Simulation summary

Crystal & Symmetry & System & Theory & Remark & Result & experiment \\
\hline
Rb2YScTe4 & P2/m & Rb vacancy, site 1a at 0 0 0 & DD-RSH-CAM & further charges may be stable & (0/-) level relative to the valence band maximum 0.14 eV; (0/-) level's depth below the conduction band minimum 2.04 eV & - \\
AgBiS$_{2}$ & R$\bar{3}$m, rhombohedral & interstitial H atom (H$_{\mathrm{i}}$) & r2SCAN with HSE06 band edges & - & (+/-) level relative to the valence band maximum 0.96 eV; (+/-) level's depth below the conduction band minimum 0.15 eV & - \\
Tl$_{2}$SiS$_{3}$ & P$\bar{1}$, triclinic & missing Si atom (v$_{\mathrm{Si}}$) & HSE06 & - & (2+/0) level relative to the valence band maximum 0.38 eV; (2+/0) level's depth below the conduction band minimum 2.26 eV; (0/2-) level relative to the valence band maximum 1.46 eV; (0/2-) level's depth below the conduction band minimum 1.18 eV; (2-/4-) level relative to the valence band maximum 1.81 eV; (2-/4-) level's depth below the conduction band minimum 0.83 eV & - \\
HfZr3O8 & P1 & N on O's site, site 1a at 0.34 0.36 0.4 & HSE06 & further charges may be stable & (3+/+) level relative to the valence band maximum 1.71 eV; (3+/+) level's depth below the conduction band minimum 3.85 eV; (+/0) level relative to the valence band maximum 1.99 eV; (+/0) level's depth below the conduction band minimum 3.56 eV; (0/-) level relative to the valence band maximum 2.17 eV; (0/-) level's depth below the conduction band minimum 3.39 eV & - \\
antiperovskite Sr$_{3}$GeO & Pnma, orthorhombic & missing O atom (v$_{\mathrm{O}}$) & r2SCAN+rVV10 with HSE06 band edges & further charges may be stable & (+/0) level relative to the valence band maximum 0.41 eV; (+/0) level's depth below the conduction band minimum 0.32 eV & - \\
o-HfO$_{2}$ & Pca2$_{1}$, orthorhombic & Al–vacancy defect pair (Al$_{\mathrm{Hf}}$–v$_{\mathrm{O}}$) & HSE06 & - & (-/3-) level relative to the valence band maximum 5.72 eV; (-/3-) level's depth below the conduction band minimum 0.37 eV & - \\
rhombohedral LaOF & - & O self-interstitial (O$_{\mathrm{i}}$) & HSE06 & further charges may be stable & (0/2-) level relative to the valence band maximum 2.38 eV; (0/2-) level's depth below the conduction band minimum 3.47 eV & - \\
orthorhombic inverse perovskite Ca$_{3}$SiO & Pnma, orthorhombic & F atom occupying an O lattice site (F$_{\mathrm{O}}$) & HSE06 & further charges may be stable & (+/0) level relative to the valence band maximum 0.61 eV; (+/0) level's depth below the conduction band minimum 0.00 eV & - \\
Hg$_{2}$ZnTe$_{3}$ & Cc, monoclinic & La atom occupying a Hg lattice site (La$_{\mathrm{Hg}}$), at (0, 0.08, 0), Wyckoff 4a & HSE06 & - & (+/0) level relative to the valence band maximum 0.66 eV; (+/0) level's depth below the conduction band minimum 0.00 eV & - \\
wurtzite CdTe & P63mc & interstitial Cd & DD-RSH-CAM & further charges may be stable & (2+/+) level relative to the valence band maximum 1.06 eV; (2+/+) level's depth below the conduction band minimum 0.97 eV; (+/0) level relative to the valence band maximum 1.50 eV; (+/0) level's depth below the conduction band minimum 0.52 eV & - \\
Ge$_{2}$TeSe & R3m, rhombohedral & missing Ge atom (v$_{\mathrm{Ge}}$), at (0, 0, 0.17), Wyckoff 3a & r2SCAN+rVV10 with HSE06 band edges & - & (0/-) level relative to the valence band maximum 0.01 eV; (0/-) level's depth below the conduction band minimum 0.44 eV; (-/2-) level relative to the valence band maximum 0.04 eV; (-/2-) level's depth below the conduction band minimum 0.41 eV & - \\
ZnSiAsP & I2$_{1}$2$_{1}$2$_{1}$, orthorhombic & Nb atom occupying a Si lattice site (Nb$_{\mathrm{Si}}$) & r2SCAN with HSE06 band edges & - & (+/0) level relative to the valence band maximum 0.63 eV; (+/0) level's depth below the conduction band minimum 1.19 eV; (0/-) level relative to the valence band maximum 1.38 eV; (0/-) level's depth below the conduction band minimum 0.44 eV & - \\
Li2B6O9F2 & Cc & interstitial H & HSE06 & - & (+/-) level relative to the valence band maximum 4.44 eV; (+/-) level's depth below the conduction band minimum 3.68 eV & - \\
Y$_{4}$Si$_{2}$O$_{7}$S$_{3}$ & I4$_{1}$/amd, tetragonal & interstitial H atom (H$_{\mathrm{i}}$) & HSE06 & - & (+/-) level relative to the valence band maximum 2.35 eV; (+/-) level's depth below the conduction band minimum 1.18 eV & - \\
o-SiP & - & missing P atom (v$_{\mathrm{P}}$), at (0, 0.11, 0.35), Wyckoff 4a & HSE06 & - & (+/0) level relative to the valence band maximum 0.28 eV; (+/0) level's depth below the conduction band minimum 1.60 eV; (0/-) level relative to the valence band maximum 0.68 eV; (0/-) level's depth below the conduction band minimum 1.19 eV & - \\
Ca$_{2}$B$_{6}$O$_{11}$ & P2$_{1}$/c, monoclinic & F atom occupying an O lattice site (F$_{\mathrm{O}}$), site multiplicity 4, Wyckoff letter e, coordinates 0.07 0.2 0.15 & r2SCAN with HSE06 band edges & - & (+/-) level relative to the valence band maximum 5.27 eV; (+/-) level's depth below the conduction band minimum 2.25 eV & - \\
Sc$_{2}$Se$_{3}$ & Fddd, orthorhombic & missing Sc atom (v$_{\mathrm{Sc}}$), on the 16g position, fractional coordinates 0.12, 0.12, 0.38 & r2SCAN with HSE06 band edges & further charges may be stable & (+/-) level relative to the valence band maximum 0.34 eV; (+/-) level's depth below the conduction band minimum 1.12 eV; (-/3-) level relative to the valence band maximum 0.48 eV; (-/3-) level's depth below the conduction band minimum 0.98 eV & - \\
wurtzite GaN & - & Ge atom occupying a Ga lattice site (Ge$_{\mathrm{Ga}}$) & r2SCAN with HSE06 band edges & further charges may be stable & (+/0) level relative to the valence band maximum 3.17 eV; (+/0) level's depth below the conduction band minimum 0.03 eV & GaN (P63mc): defect level below the conduction band 30 meV (for Ge, donor, Ga site, optical studies) \\
CuC$_{3}$NH$_{4}$I & P$\bar{1}$, triclinic & missing N atom (v$_{\mathrm{N}}$) & HSE06 & - & (0/-) level relative to the valence band maximum 1.24 eV; (0/-) level's depth below the conduction band minimum 0.79 eV & - \\
Ba$_{2}$AgSb & Fm$\bar{3}$m, cubic & Se atom occupying a Sb lattice site (Se$_{\mathrm{Sb}}$) & HSE06 & - & (+/0) level relative to the valence band maximum 0.48 eV; (+/0) level's depth below the conduction band minimum 0.00 eV & - \\
Sr2ZrO4 & Pbam & interstitial Zr & DD-RSH-CAM & further charges may be stable & (+/0) level relative to the valence band maximum 5.28 eV; (+/0) level's depth below the conduction band minimum 1.27 eV & - \\
AcBi$_{3}$S$_{6}$ & P2$_{1}$/m, monoclinic & missing Ac atom (v$_{\mathrm{Ac}}$) & r2SCAN+rVV10 with HSE06 band edges & further charges may be stable & (+/-) level relative to the valence band maximum 0.72 eV; (+/-) level's depth below the conduction band minimum 1.32 eV; (-/3-) level relative to the valence band maximum 0.80 eV; (-/3-) level's depth below the conduction band minimum 1.24 eV & - \\
normal spinel Mg2TiO4 & Fd-3m & Cl on O's site & r2SCAN with HSE06 band edges & further charges may be stable & (+/0) level relative to the valence band maximum 4.11 eV; (+/0) level's depth below the conduction band minimum 2.19 eV & - \\
RbZnBe$_{3}$F$_{9}$ & P$\bar{6}$c2, hexagonal & interstitial H atom (H$_{\mathrm{i}}$) & r2SCAN with HSE06 band edges & further charges may be stable & (+/-) level relative to the valence band maximum 5.91 eV; (+/-) level's depth below the conduction band minimum 2.89 eV & - \\